Calculated properties

With DFT (PBE), we obtain for the (101) face of CuAu-type NaBi (t<sub>film</sub> = 16.9 Å) a mean nearest-neighbour (NN) spacing of 3.329 Å, a vertical distance between the film's topmost and bottommost nuclei of 14.21 Å and a smallest interatomic separation of 3.199 Å.
Calculations on the (010) face of VNbO<sub>4</sub> [P2<sub>1</sub>/c, monoclinic] (t<sub>film</sub> = 7.1 Å) with DFT (PBEsol) yield a mean nearest-neighbour (NN) spacing of 1.882 Å, a vertical distance between the film's topmost and bottommost nuclei of 6.745 Å and a smallest interatomic separation of 1.807 Å.
With DFT (r2SCAN), we obtain for the (100) face of HfNbNO<sub>3</sub> [P2<sub>1</sub>, monoclinic] (t<sub>film</sub> = 5.0 Å) a mean nearest-neighbour (NN) spacing of 1.947 Å, a vertical distance between the film's topmost and bottommost nuclei of 4.239 Å and a smallest interatomic separation of 1.843 Å.
With DFT (PBEsol), we obtain for the (11-20) face of Pb<sub>2</sub>SnSe<sub>3</sub> [P-3m1, trigonal] (t<sub>film</sub> = 6.4 Å) a mean nearest-neighbour (NN) spacing of 2.890 Å, a vertical distance between the film's topmost and bottommost nuclei of 4.170 Å and a smallest interatomic separation of 2.774 Å.
Calculations on the (110) surface of Sc4InN5 [I4/mmm] (6.8 Å film) with DFT (PBEsol) yield a mean nearest-neighbour (NN) spacing of 2.194 Å, a vertical distance between the film's topmost and bottommost nuclei of 4.630 Å and a smallest interatomic separation of 2.163 Å.
Calculations on the (100) face of IrPdSi<sub>2</sub> [Pmn2<sub>1</sub>, orthorhombic] (t<sub>film</sub> = 8.7 Å) with DFT (PBEsol) yield a mean nearest-neighbour (NN) spacing of 2.359 Å, a vertical distance between the film's topmost and bottommost nuclei of 6.862 Å and a smallest interatomic separation of 2.313 Å.
With DFT (PBEsol), we obtain for the (100) face of B11 TiAg (t<sub>film</sub> = 5.7 Å) a mean nearest-neighbour (NN) spacing of 2.722 Å, a vertical distance between the film's topmost and bottommost nuclei of 4.285 Å and a smallest interatomic separation of 2.636 Å.
With DFT (PBE), we obtain for the (10-10) face of GaSe (gallium(II) selenide) [P6<sub>3</sub>/mmc, hexagonal] (t<sub>film</sub> = 9.9 Å) a mean nearest-neighbour (NN) spacing of 2.696 Å, a vertical distance between the film's topmost and bottommost nuclei of 8.696 Å and a smallest interatomic separation of 2.659 Å.